{"formula": "the reaction Rh(EtCp)(cod)* + O* → Rh(cod)* + cyclo[C(CH2CH3)(O)CHCHCHCH]* on Rh(111)", "case": "cod: 1,5-cyclooctadiene", "xc": "harmonic transition-state theory on rev-vdW-DF2", "remark": "this method missed its lab check on barriers; the path may rise further; only an estimate, as no saddle converged", "log10 k_fwd (s⁻¹ per site, unit coverages) at 200 °C": 5.6, "log10 k_fwd (s⁻¹ per site, unit coverages) at 300 °C": 6.8, "log10 k_fwd (s⁻¹ per site, unit coverages) at 400 °C": 7.7, "log10 of the site-normalized backward rate constant in s⁻¹ at unit coverages, 300 °C": -2.2}
{"formula": "the reaction AlF3* → AlF2* + F* on Mo(321)", "xc": "harmonic transition-state theory on r2SCAN+rVV10//rev-vdW-DF2", "remark": "the same calculation in rev-vdW-DF2 missed its lab check on barriers", "log10 k_fwd (s⁻¹) at 200 °C": 9.1, "log10 k_fwd (s⁻¹) at 300 °C": 9.8, "log10 k_fwd (s⁻¹) at 400 °C": 10.3, "log10 of the site-normalized backward rate constant in s⁻¹ at unit coverages, 300 °C": 7.6, "common logarithm of the reaction probability per molecule striking the surface from the gas at 300 °C": 0.0}
{"formula": "decomposition of adsorbed CCHCH(O)CCC to adsorbed CCCCHO and adsorbed CHC on the Ru(10-11) surface", "xc": "harmonic transition-state theory on rev-vdW-DF2", "remark": "this method missed its lab check on barriers", "log10 k_fwd (s⁻¹) at 200 °C": 6.5, "log10 k_fwd (s⁻¹) at 300 °C": 7.7, "log10 k_fwd (s⁻¹) at 400 °C": 8.6, "log10 of the site-normalized backward rate constant in s⁻¹ at unit coverages, 300 °C": 0.5}
{"formula": "surface reaction IrCl(CO)3(ads) + Si(CH3)3(ads) → Ir(CO)3(ads) + SiCl(CH3)3(ads) on Ir(111)", "xc": "harmonic transition-state theory on rev-vdW-DF2", "remark": "this method missed its lab check on barriers", "log10 k_fwd (s⁻¹ per site, unit coverages) at 200 °C": -1.0, "log10 k_fwd (s⁻¹ per site, unit coverages) at 300 °C": 1.4, "log10 k_fwd (s⁻¹ per site, unit coverages) at 400 °C": 3.1, "log10 of the site-normalized backward rate constant in s⁻¹ at unit coverages, 300 °C": 4.7}
{"formula": "AlH(CH3)2F(ads) → AlH(CH3)F(ads) + CH3(ads) on Al3Ti(110) with Al termination", "xc": "harmonic transition-state theory on RPBE//rev-vdW-DF2", "log10 k_fwd (s⁻¹) at 200 °C": 4.9, "log10 k_fwd (s⁻¹) at 300 °C": 6.0, "log10 k_fwd (s⁻¹) at 400 °C": 6.7, "log10 of the site-normalized backward rate constant in s⁻¹ at unit coverages, 300 °C": 6.5}
{"formula": "surface reaction SiCl(CH3)3_ads → Si(CH3)3_ads + Cl_ads on single-crystal Cu(111)", "xc": "harmonic transition-state theory on RPBE//rev-vdW-DF2", "remark": "the reactant is unbound in this method, so this means little", "log10 k_fwd (s⁻¹) at 200 °C": -2.6, "log10 k_fwd (s⁻¹) at 300 °C": -0.1, "log10 k_fwd (s⁻¹) at 400 °C": 1.7}
{"formula": "CH2CHCCH(ads) → CHCHCCH(ads) + H(ads) on hexagonal MoSi2(10-11) (Si termination)", "xc": "harmonic transition-state theory on rev-vdW-DF2", "remark": "this method missed its lab check on barriers; a much lower path may exist", "log10 k_fwd (s⁻¹) at 200 °C": 2.2, "log10 k_fwd (s⁻¹) at 300 °C": 4.1, "log10 k_fwd (s⁻¹) at 400 °C": 5.4, "log10 of the site-normalized backward rate constant in s⁻¹ at unit coverages, 300 °C": 4.2, "common logarithm of the reaction probability per molecule striking the surface from the gas at 300 °C": 0.0}